Simulation summary

crystal  symmetry  functional  formation energy per atom [eV/atom]  experiment
GaGe3N5  P1  DFT (r2SCAN)  -0.16  -
Lu₂CoRu₃  R3̄m, #166  DFT (r2SCAN)  -0.34  -
Y2BiO5  P21  r²SCAN+rVV10  -2.88  -
HfMnNiZn₂Ge₄  P3m1, #156  DFT (r2SCAN)  -0.26  -
HfTiSe₃  P1̄, #2  r²SCAN+rVV10  -1.45  -
MgSiO₃ (magnesium metasilicate)  Fddd, #70  SCAN  -2.91  MgSiO3 (enstatite, Pbca): formation enthalpy = -1550 kJ/mol (298 K)
Li4AsN3  Ibca  DFT (r2SCAN)  -0.54  -
In4As2S3  P1  r²SCAN+rVV10  -0.53  -
GaSi₂Sb  R3̄m, #166  r²SCAN+rVV10  0.04  -
TiNb₄Te₂S₆  P1̄, #2  DFT (r2SCAN)  -1.11  -
quaternary Heusler MnFeCoSi  -  DFT (r2SCAN)  -0.31  -
MnInO3  P63cm  r²SCAN+U  -1.98  -
GeSb₂O₇  P2₁/c, #14  r²SCAN+rVV10  -1.59  -
Ta₆GeBi  Pmma, #51  DFT (r2SCAN)  0.03  -
CuSe (cupric selenide)  P4/nmm, #129  r²SCAN+rVV10  -0.12  CuSe (P63/mmc): formation enthalpy = -39.5 kJ/mol, or -0.205 eV/atom (298 K)
Al₂RhSe₅  P2₁/c, #14  r²SCAN+rVV10  -0.66  -